First-principles data

Within PBEsol ΔSCF on r2SCAN+rVV10 geometries, a Cl atom (bonded to 2 Zn of the surface) of reacted SiMe3Cl (split into C3H9Si (on O) and Cl (on Zn)) on clean wurtzite ZnO(101̄0) (adsorption density 0.75 nm⁻²) (remark: its lab check passed, but had no case like this; other products may be lower) is found to have a core-level Cl 2p3/2 binding energy (from the vacuum level of the adsorbate-free surface, calibrated to one measured line) of 203.76 eV.